Crystal	Space group	Method	Refractive index for light polarised along the slowest principal axis	Mean Born dynamical charge on Sn [e]
Sn3 Te6 Y2	C2/m	derived from perturbation theory for the dielectric response (r2SCAN)	4.88	6.66